{"compound": "Zn₂Pd₉W", "space_group": "P4/mmm, no. 123", "method": "DFT (r2SCAN)", "reflectivity at 450 nm [%]": 60, "reflectivity at 550 nm [%]": 63, "reflectivity at 633 nm [%]": 68, "reflectivity at 650 nm [%]": 69}
{"compound": "ordered Mg₀.₇₅Zn₀.₂₅Ga", "space_group": "C2/m, no. 12", "method": "DFT (r2SCAN)", "reflectivity at 450 nm [%]": 78, "reflectivity at 550 nm [%]": 76, "reflectivity at 633 nm [%]": 73, "reflectivity at 650 nm [%]": 73}
{"compound": "Ir₂Sm₃Si₂", "space_group": "Cmcm, no. 63", "method": "DFT (r2SCAN)", "reflectivity at 450 nm [%]": 45, "reflectivity at 550 nm [%]": 48, "reflectivity at 633 nm [%]": 48, "reflectivity at 650 nm [%]": 49}
{"compound": "Zr₂CO", "space_group": "R-3m, no. 166", "method": "DFT (r2SCAN)", "reflectivity at 450 nm [%]": 43, "reflectivity at 550 nm [%]": 64, "reflectivity at 633 nm [%]": 71, "reflectivity at 650 nm [%]": 72}
{"compound": "DyPtSn", "space_group": "P-62m", "method": "DFT (r2SCAN)", "reflectivity at 450 nm [%]": 41, "reflectivity at 550 nm [%]": 49, "reflectivity at 633 nm [%]": 55, "reflectivity at 650 nm [%]": 56}
{"compound": "GaNi₄Mg₃", "space_group": "I4/mmm, no. 139", "method": "DFT (r2SCAN)", "reflectivity at 450 nm [%]": 42, "reflectivity at 550 nm [%]": 51, "reflectivity at 633 nm [%]": 59, "reflectivity at 650 nm [%]": 60}
{"compound": "AlCu₅Pd₆", "space_group": "Cmmm, no. 65", "method": "DFT (r2SCAN)", "reflectivity at 450 nm [%]": 55, "reflectivity at 550 nm [%]": 61, "reflectivity at 633 nm [%]": 65, "reflectivity at 650 nm [%]": 65}
{"compound": "Zn₄Mg₄La₅", "space_group": "I4/m, no. 87", "method": "DFT (r2SCAN)", "reflectivity at 450 nm [%]": 59, "reflectivity at 550 nm [%]": 64, "reflectivity at 633 nm [%]": 61, "reflectivity at 650 nm [%]": 61}
{"compound": "Zr₂HfC₃", "space_group": "P-3m1, no. 164", "method": "DFT (r2SCAN)", "reflectivity at 450 nm [%]": 39, "reflectivity at 550 nm [%]": 43, "reflectivity at 633 nm [%]": 46, "reflectivity at 650 nm [%]": 46}
{"compound": "Ga₄AgCa₅", "space_group": "P4/mmm, no. 123", "method": "DFT (r2SCAN)", "reflectivity at 450 nm [%]": 51, "reflectivity at 550 nm [%]": 65, "reflectivity at 633 nm [%]": 71, "reflectivity at 650 nm [%]": 72}
{"compound": "BiGaIn₂", "space_group": "P2₁/m, no. 11", "method": "r²SCAN+rVV10", "reflectivity at 450 nm [%]": 83, "reflectivity at 550 nm [%]": 84, "reflectivity at 633 nm [%]": 84, "reflectivity at 650 nm [%]": 84}
{"compound": "Zr3Al3C5", "space_group": "P63/mmc", "method": "DFT (r2SCAN)", "reflectivity at 450 nm [%]": 33, "reflectivity at 550 nm [%]": 26, "reflectivity at 633 nm [%]": 32, "reflectivity at 650 nm [%]": 35}
{"compound": "Sr3Mg2Au3In", "space_group": "Amm2", "method": "DFT (r2SCAN)", "reflectivity at 450 nm [%]": 58, "reflectivity at 550 nm [%]": 61, "reflectivity at 633 nm [%]": 62, "reflectivity at 650 nm [%]": 61}
{"compound": "Pt₅TiSb", "space_group": "P4/mmm, no. 123", "method": "DFT (r2SCAN)", "reflectivity at 450 nm [%]": 64, "reflectivity at 550 nm [%]": 66, "reflectivity at 633 nm [%]": 62, "reflectivity at 650 nm [%]": 61}
{"compound": "Al₃PdMg₂", "space_group": "P6₃/mmc, no. 194", "method": "DFT (r2SCAN)", "reflectivity at 450 nm [%]": 68, "reflectivity at 550 nm [%]": 68, "reflectivity at 633 nm [%]": 70, "reflectivity at 650 nm [%]": 69}
{"compound": "PdNi₂V", "space_group": "I4/mmm, no. 139", "method": "DFT (r2SCAN)", "reflectivity at 450 nm [%]": 72, "reflectivity at 550 nm [%]": 69, "reflectivity at 633 nm [%]": 68, "reflectivity at 650 nm [%]": 68}
{"compound": "Al₃CuLa₃Ge₂", "space_group": "P-62m, no. 189", "method": "DFT (r2SCAN)", "reflectivity at 450 nm [%]": 56, "reflectivity at 550 nm [%]": 57, "reflectivity at 633 nm [%]": 57, "reflectivity at 650 nm [%]": 57}
{"compound": "TlRuMgTh₂", "space_group": "P2₁/m, no. 11", "method": "DFT (r2SCAN)", "reflectivity at 450 nm [%]": 55, "reflectivity at 550 nm [%]": 59, "reflectivity at 633 nm [%]": 59, "reflectivity at 650 nm [%]": 59}
{"compound": "Fe₆TiGe", "space_group": "P4/mmm, no. 123", "method": "DFT (r2SCAN)", "reflectivity at 450 nm [%]": 53, "reflectivity at 550 nm [%]": 50, "reflectivity at 633 nm [%]": 53, "reflectivity at 650 nm [%]": 55}
{"compound": "Ni₅Mg₇La", "space_group": "Imm2, no. 44", "method": "DFT (r2SCAN)", "reflectivity at 450 nm [%]": 55, "reflectivity at 550 nm [%]": 55, "reflectivity at 633 nm [%]": 60, "reflectivity at 650 nm [%]": 61}
{"compound": "HfZrC2", "space_group": "P4/mmm", "method": "DFT (r2SCAN)", "reflectivity at 450 nm [%]": 39, "reflectivity at 550 nm [%]": 43, "reflectivity at 633 nm [%]": 46, "reflectivity at 650 nm [%]": 46}
{"compound": "ordered LaSn₂.₅Ge₀.₅", "space_group": "I4mm, no. 107", "method": "DFT (r2SCAN)", "reflectivity at 450 nm [%]": 65, "reflectivity at 550 nm [%]": 67, "reflectivity at 633 nm [%]": 67, "reflectivity at 650 nm [%]": 67}
{"compound": "Ga₃ZnY₂", "space_group": "P3m1, no. 156", "method": "DFT (r2SCAN)", "reflectivity at 450 nm [%]": 49, "reflectivity at 550 nm [%]": 53, "reflectivity at 633 nm [%]": 52, "reflectivity at 650 nm [%]": 51}
{"compound": "Zn₃AgSc₄", "space_group": "R-3m, no. 166", "method": "DFT (r2SCAN)", "reflectivity at 450 nm [%]": 45, "reflectivity at 550 nm [%]": 45, "reflectivity at 633 nm [%]": 47, "reflectivity at 650 nm [%]": 47}
{"compound": "Y5GeSe5", "space_group": "C2/m", "method": "r²SCAN+rVV10", "reflectivity at 450 nm [%]": 24, "reflectivity at 550 nm [%]": 23, "reflectivity at 633 nm [%]": 28, "reflectivity at 650 nm [%]": 28}
{"compound": "ZnRhFeTa", "space_group": "F-43m, no. 216", "method": "DFT (r2SCAN)", "reflectivity at 450 nm [%]": 51, "reflectivity at 550 nm [%]": 49, "reflectivity at 633 nm [%]": 51, "reflectivity at 650 nm [%]": 51}
{"compound": "GaIn₄Ag₂", "space_group": "C2/m, no. 12", "method": "DFT (r2SCAN)", "reflectivity at 450 nm [%]": 80, "reflectivity at 550 nm [%]": 82, "reflectivity at 633 nm [%]": 82, "reflectivity at 650 nm [%]": 82}
{"compound": "Sn₂Ni₂La", "space_group": "I4/mmm, no. 139", "method": "DFT (r2SCAN)", "reflectivity at 450 nm [%]": 35, "reflectivity at 550 nm [%]": 42, "reflectivity at 633 nm [%]": 41, "reflectivity at 650 nm [%]": 41}
{"compound": "IrNiLaGe₂", "space_group": "P4/nmm, no. 129", "method": "DFT (r2SCAN)", "reflectivity at 450 nm [%]": 47, "reflectivity at 550 nm [%]": 48, "reflectivity at 633 nm [%]": 49, "reflectivity at 650 nm [%]": 48}
{"compound": "Ga₃CuPt₂", "space_group": "R-3c, no. 167", "method": "DFT (r2SCAN)", "reflectivity at 450 nm [%]": 48, "reflectivity at 550 nm [%]": 60, "reflectivity at 633 nm [%]": 66, "reflectivity at 650 nm [%]": 66}
{"compound": "PdIr₃Sr₂As₄", "space_group": "P-4m2, no. 115", "method": "DFT (r2SCAN)", "reflectivity at 450 nm [%]": 40, "reflectivity at 550 nm [%]": 41, "reflectivity at 633 nm [%]": 53, "reflectivity at 650 nm [%]": 56}
{"compound": "In₂Pd₃Sr₂", "space_group": "C2/m, no. 12", "method": "DFT (r2SCAN)", "reflectivity at 450 nm [%]": 50, "reflectivity at 550 nm [%]": 51, "reflectivity at 633 nm [%]": 59, "reflectivity at 650 nm [%]": 61}